According to DFT-r2SCAN, Ta3Ru (P4/mmm) (partner: MgO(001), face: (0 0 1)) has a work of adhesion to MgO(001) (r2SCAN) of 0.67 J/m2.

At the DFT-r2SCAN level, LaRuGeF (P4/nmm) (partner: MgO(001)) shows a work of adhesion to MgO(001) (r2SCAN) of 0.82 J/m2 and a wetting ratio on MgO(001) (r2SCAN) of 0.50.